Simulation summary

crystal; space group; case; theory; remark; formation energy [eV]
ordered W0.5Mo0.5Se2; P-6m2, no. 187; neutral Cu_i center, 24-atom cell, from the pure elements; PBEsol; doubtful: it includes the strain energy of another functional's geometry; 1.86
ordered W0.5Mo0.5Si2; P21/m, no. 11; neutral V_Si center (next to 3 Mo, 5 Si and 2 W), 24-atom cell, from the pure elements; r2SCAN; -; 2.99
C15 ScNi2; -; neutral N_i center, 24-atom cell, Ni-rich; r2SCAN; -; -0.09
ThB6; Pm-3m, no. 221; neutral V_B center, 28-atom cell, B-rich; AM05; doubtful: it includes the strain energy of another functional's geometry; 2.02